DFT results

[r2SCAN+rVV10] a free-standing (100) film of 6 cation layers cut from polar orthorhombic (Pca21) HfO2, polar axis c, at +1.5% biaxial strain, bare (remark: not checked against measurements; it may have no barrier to the lower form; only metastable; the k-mesh can miss a band edge): electron affinity (EA) based on the bulk conduction band edge, averaged over the top and bottom surfaces = 3.09 eV
[one-shot HSE06 on r2SCAN+rVV10 orbitals and geometries] a free-standing (100) film of 8 cation layers cut from tetragonal (P42/nmc) ZrO2, indexed on a 3.6 × 3.6 × 5.2 Å cell, 1×2 cell, bare (remark: not checked against measurements; it may have no barrier to the lower form; only metastable; the k-mesh can miss a band edge): electron affinity from the bulk band edge for the surface with the higher vacuum level = 2.02 eV, bulk-referenced electron affinity (lower-vacuum-level side) = 1.61 eV
[r2SCAN+rVV10] unsupported (-111) nanosheet comprising 3 cationic layers of m-Hf0.5Zr0.5O2 (P21/c), Hf/Zr alternating plane by plane, after adsorption of 4 H2O per side per 44 Å² cell (remark: not checked against measurements; some molecules are loosely bound and turn easily; sensitive to the arrangement of H; the k-mesh can miss a band edge): electron affinity (EA) based on the bulk conduction band edge, averaged over the top and bottom surfaces = 1.29 eV
[HSE06 on r2SCAN+rVV10 geometries] a free-standing (110) film of 5 cation layers cut from rock salt (Fm-3m) MgO, bare (remark: not checked against measurements; the k-mesh can miss a band edge): electron affinity (EA) based on the bulk conduction band edge, averaged over the top and bottom surfaces = 0.07 eV
[r2SCAN+rVV10] free-standing (101)-oriented anatase TiO2 film (I41/amd, 4 cation layers thick), (2×1) surface cell of 39 Å², 2 H2O adsorbed per side (remark: not checked against measurements; sensitive to the arrangement of H; the k-mesh can miss a band edge): electron affinity (EA) based on the bulk conduction band edge, averaged over the top and bottom surfaces = 4.09 eV
[r2SCAN+rVV10] a free-standing (0001) film of 2 cation layers cut from hexagonal (P-3m1) La2O3, indexed on a 3.9 × 3.9 × 6.1 Å cell, bare (remark: not checked against measurements; the k-mesh can miss a band edge): electron affinity (EA) based on the bulk conduction band edge, averaged over the top and bottom surfaces = 1.77 eV
[r2SCAN+rVV10] free-standing wz-AlN(11-20) (bulk space group P6_3mc, thickness of 10 cation layers), under -2% biaxial strain, clean surfaces (remark: not checked against measurements; the k-mesh can miss a band edge): electron affinity (EA) based on the bulk conduction band edge, averaged over the top and bottom surfaces = 1.01 eV
[r2SCAN+rVV10] free-standing wz-GaN(11-20) (bulk space group P6_3mc, thickness of 10 cation layers), each surface carrying 4 added H2O per 29 Å² (remark: not checked against measurements; some molecules are loosely bound and turn easily; sensitive to the arrangement of H; the k-mesh can miss a band edge): electron affinity (EA) based on the bulk conduction band edge, averaged over the top and bottom surfaces = 3.17 eV
[r2SCAN+rVV10] free-standing rutile (P42/mnm) SnO2(110) slab with 4 cation layers, under -2% biaxial strain, clean surfaces (remark: not checked against measurements; the k-mesh can miss a band edge): electron affinity (EA) based on the bulk conduction band edge, averaged over the top and bottom surfaces = 6.47 eV